First-principles data

DD-PBE0 on HSE06 geometries predicts that the (Si_Ga + Li_Ga) complex in wurtzite gallium nitride [P63mc] (charge 0, spin 1/2, about Cs symmetry, nucleus: Ga with 4 N at 1.93 to 1.95 Å, 1.94 Å from the atom with the most spin) (remark: the isotropic part lacks core polarization) has a Fermi contact term for ⁶⁹Ga of -90.7 MHz and an axial hyperfine coupling constant b of ⁶⁹Ga (with A∥ = a + 2b) of -1.05 MHz.